{"compound": "amorphous InZnO_x (In/Zn = 2/1)", "system": "In atom (bonded to 6 O; 2.80 Å from the defect) at interstitial H (charge -1; as a hydroxyl; nearest metals Zn at 2.4 Å, Zn at 2.6 Å, In at 2.7 Å, In at 2.8 Å and In at 2.8 Å)", "method": "r2SCAN meta-GGA", "remark": "such values missed their lab check, which had only other elements; a learned potential made the glass; it may ionize in a larger cell; metals trap two of the electrons, and in HSE06 such forms are almost never as stable as charge +1", "¹¹⁵In NQCC (C_Q) [MHz]": -179, "electric field gradient asymmetry parameter": 0.32}
{"compound": "amorphous InGaO_x (In/Ga = 2/1)", "system": "In atom (bonded to 7 O at 2.15 to 2.60 Å), defect-free, quenched sample 5", "method": "r2SCAN with semicore states", "remark": "such values missed their lab check, which had only other elements; a learned potential made the glass", "¹¹⁵In NQCC (C_Q) [MHz]": 234}
{"compound": "amorphous InGaZnO_x (In/Ga/Zn molar ratio 3/2/1)", "system": "In atom (bonded to 5 O; to 6 O without the defect; 2.58 Å from the defect) at an O vacancy with two H 2.1 and 4.1 Å away (charge +2; as one H on metal and a hydroxyl; the missing O was bonded to 1 In and 2 Ga; the metals nearest to the vacant site are Ga at 2.4 Å, In at 2.5 Å, Ga at 2.6 Å, In at 3.2 Å and In at 3.3 Å)", "method": "r2SCAN meta-GGA", "remark": "such values missed their lab check, which had only other elements; a learned potential made the glass", "¹¹⁵In NQCC (C_Q) [MHz]": -154, "electric field gradient asymmetry parameter": 0.78}
{"compound": "amorphous InGaZnO_x (In/Ga/Zn molar ratio 10/1/1)", "system": "In atom (bonded to 5 O at 2.11 to 2.17 Å), defect-free, quenched sample 6", "method": "r2SCAN with semicore states", "remark": "such values missed their lab check, which had only other elements; a learned potential made the glass", "¹¹⁵In NQCC (C_Q) [MHz]": 284}
{"compound": "amorphous In-Ga oxide (In:Ga = 1:1)", "system": "In atom (neighbours O at 2.05, 2.08, 2.16, 2.26 and 2.35 Å; nearest metal In at 3.18 Å; 2.38 Å from the defect) at an O vacancy (charge +2; the missing O was bonded to 2 In and 1 Ga; nearest metals In at 2.3 Å, In at 2.4 Å, Ga at 3.3 Å, In at 3.4 Å and In at 3.6 Å)", "method": "HSE06 on r2SCAN geometries", "remark": "such values missed their lab check, which had only other elements; a learned potential made the glass; the sign means little, as η is near 1", "¹¹⁵In NQCC (C_Q) [MHz]": -263, "electric field gradient asymmetry parameter": 0.89}
{"compound": "amorphous InGaZnO_x (In/Ga/Zn molar ratio 4/1/1)", "system": "In atom (bonded to 5 O; 2.66 Å from the defect) at interstitial H (charge -1; as a hydroxyl; nearest metals Ga at 2.4 Å, In at 2.7 Å, In at 2.7 Å, In at 2.9 Å and In at 3.1 Å)", "method": "r2SCAN meta-GGA", "remark": "such values missed their lab check, which had only other elements; a learned potential made the glass; metals trap two of the electrons, and in HSE06 such forms are almost never as stable as charge +1; includes a lasting rearrangement of the glass", "¹¹⁵In NQCC (C_Q) [MHz]": 374, "electric field gradient asymmetry parameter": 0.70}
{"compound": "amorphous InGaZnO_x (In/Ga/Zn molar ratio 2/1/1)", "system": "In atom (with a share of the trapped electrons; neighbours O at 2.08, 2.15 and 2.18 Å; nearest metal In at 2.85 Å; 2.3 Å from the defect) at an O vacancy holding one H (charge -1; as H on metal; the missing O was bonded to 1 In and 2 Ga; nearest metals Ga at 1.9 Å, Ga at 2.0 Å, In at 2.3 Å, In at 3.0 Å and Zn at 3.5 Å)", "method": "HSE06 on r2SCAN geometries", "remark": "such values missed their lab check, which had only other elements; a learned potential made the glass; it may ionize in a larger cell; metals trap two of the electrons, and in HSE06 such forms are almost never as stable as charge +1; the sign means little, as η is near 1", "¹¹⁵In NQCC (C_Q) [MHz]": -170, "electric field gradient asymmetry parameter": 0.91}
{"compound": "a-In2O3", "system": "In atom (bonded to 5 O at 2.00 to 2.25 Å), defect-free, quenched sample 7", "method": "LAK on r2SCAN geometries", "remark": "such values missed their lab check, which had only other elements; a learned potential made the glass; the sign means little, as η is near 1", "¹¹⁵In NQCC (C_Q) [MHz]": 239}
{"compound": "amorphous InGaZnO_x (In/Ga/Zn molar ratio 3/1/1)", "system": "In atom (bonded to 6 O; 3.97 Å from the defect) at an O vacancy (charge 0; the missing O was bonded to 1 In and 2 Ga; nearest metals In at 1.5 Å, Ga at 1.6 Å, Ga at 2.4 Å, Zn at 2.7 Å and In at 3.4 Å)", "method": "HSE06 on r2SCAN geometries", "remark": "such values missed their lab check, which had only other elements; a learned potential made the glass", "¹¹⁵In NQCC (C_Q) [MHz]": 106}
{"compound": "amorphous InGaZnO_x (In/Ga/Zn molar ratio 1/2/1)", "system": "In atom (with a share of the trapped electrons; neighbours O at 2.14, 2.22, 2.27, 2.42 and 2.45 Å; nearest metal Zn at 3.02 Å; 3.4 Å from the defect) at an O vacancy holding one H (charge -1; as H on metal; the missing O was bonded to 2 In, 1 Ga and 1 Zn; nearest metals Zn at 1.9 Å, In at 2.3 Å, In at 2.3 Å, Ga at 2.5 Å and In at 3.4 Å)", "method": "r2SCAN meta-GGA", "remark": "such values missed their lab check, which had only other elements; a learned potential made the glass; it may ionize in a larger cell; metals trap two of the electrons, and in HSE06 such forms are almost never as stable as charge +1; the sign means little, as η is near 1", "¹¹⁵In NQCC (C_Q) [MHz]": 172, "electric field gradient asymmetry parameter": 0.83}
{"compound": "amorphous InGaZnO_x (In/Ga/Zn molar ratio 3/1/2)", "system": "In atom (bonded to 5 O; 3.47 Å from the defect) at an O vacancy with one H 2.0 Å away (charge -1; as H on metal; the missing O was bonded to 3 In; the metals nearest to the vacant site are In at 1.7 Å, In at 1.7 Å, In at 2.2 Å, Ga at 3.6 Å and Ga at 3.6 Å)", "method": "HSE06 on r2SCAN geometries", "remark": "such values missed their lab check, which had only other elements; a learned potential made the glass; metals trap two of the electrons, and in HSE06 such forms are almost never as stable as charge +1", "¹¹⁵In NQCC (C_Q) [MHz]": 176}
{"compound": "amorphous InGaZnO_x (In/Ga/Zn molar ratio 2/1/2)", "system": "In atom (bonded to 5 O and 1 H; to 5 O without the defect; 2.15 Å from the defect) at an O vacancy with one H 3.5 Å away (charge -1; as H on metal; the missing O was bonded to 1 In, 1 Ga and 1 Zn; the metals nearest to the vacant site are Zn at 1.7 Å, In at 1.9 Å, In at 2.4 Å, Zn at 3.3 Å and In at 3.4 Å)", "method": "HSE06 on r2SCAN geometries", "remark": "such values missed their lab check, which had only other elements; a learned potential made the glass; it may ionize in a larger cell; metals trap two of the electrons, and in HSE06 such forms are almost never as stable as charge +1", "¹¹⁵In NQCC (C_Q) [MHz]": -243}
{"compound": "amorphous InGaO_x (In/Ga = 3/1)", "system": "In atom (bonded to 5 O; 2.75 Å from the defect) at interstitial H (charge +1; as a hydroxyl; nearest metals Ga at 2.4 Å, In at 2.6 Å, In at 2.7 Å, In at 2.8 Å and In at 3.1 Å)", "method": "r2SCAN meta-GGA", "remark": "such values missed their lab check, which had only other elements; a learned potential made the glass", "¹¹⁵In NQCC (C_Q) [MHz]": 236, "electric field gradient asymmetry parameter": 0.56}
{"compound": "amorphous In-Zn oxide (In:Zn = 5:1)", "system": "In atom (bonded to 6 O; 3.83 Å from the defect) (the higher in coupling of 2 such) at an O vacancy holding one H (charge +1; as H on metal; the missing O was bonded to 2 In and 1 Zn; nearest metals Zn at 1.9 Å, In at 2.2 Å, In at 2.6 Å, Zn at 2.7 Å and In at 3.3 Å)", "method": "HSE06 on r2SCAN geometries", "remark": "such values missed their lab check, which had only other elements; a learned potential made the glass; includes a lasting rearrangement of the glass", "¹¹⁵In NQCC (C_Q) [MHz]": 270}
{"compound": "amorphous InZnO_x (In/Zn = 1/3)", "system": "In atom (bonded to 5 O at 2.05 to 2.32 Å), defect-free, quenched sample 7", "method": "LAK on r2SCAN geometries", "remark": "such values missed their lab check, which had only other elements; a learned potential made the glass", "¹¹⁵In NQCC (C_Q) [MHz]": -195}
{"compound": "amorphous InGaZnO_x (In/Ga/Zn molar ratio 5/1/3)", "system": "In atom (bonded to 5 O; 2.22 Å from the defect) at an O vacancy holding one H (charge +1; as H on metal; the missing O was bonded to 2 In and 2 Zn; nearest metals Zn at 1.9 Å, Zn at 2.0 Å, In at 2.2 Å, In at 2.4 Å and Ga at 3.3 Å)", "method": "HSE06 on r2SCAN geometries", "remark": "such values missed their lab check, which had only other elements; a learned potential made the glass", "¹¹⁵In NQCC (C_Q) [MHz]": -216}